Computed values

wurtzite AlN in P63mc, Mg on Al's site next to Ti on Al's site, charge 0 by DFT (r2SCAN) => atoms-in-molecules (AIM) charge of one nitrogen atom 1.2 Å from the defect's center -2.04 e, atoms-in-molecules (AIM) charge of one nitrogen atom 2.0 Å from the defect's center -2.15 e, mean QTAIM charge q(N) of 2 atoms 2.6 Å from the centre of the defect -2.37 e, atoms-in-molecules (AIM) charge of one aluminum atom 2.7 Å from the defect's center 2.40 e, mean QTAIM charge q(N) of 2 atoms 3.0 Å from the centre of the defect -2.15 e, atoms-in-molecules (AIM) charge of one nitrogen atom 3.4 Å from the defect's center -2.37 e
clean β-Si3N4(0001) slab, surface N atom (bonded to 2 Si, and to Hf of the adsorbate; 0.2 Å below the adsorbate-free surface's top heavy atom; one of 3 alike) beside intact adsorbed HfCp(NMe2)3, adsorbate coverage of 0.67 per nm² by r2SCAN on r2SCAN+rVV10 geometries (remark: the surface is metastable, as it has a lower form; partly dissociated, with a bond stretched by over 18%; at best metastable, as a reacted form is lower) => Bader atomic charge q(N) in the electronic ground state -2.16 e, Bader charge on N in the core-hole state, including the charge of the hole -1.64 e, initial-state ΔBE(N 1s) range across like atoms (max − min) 0.43 eV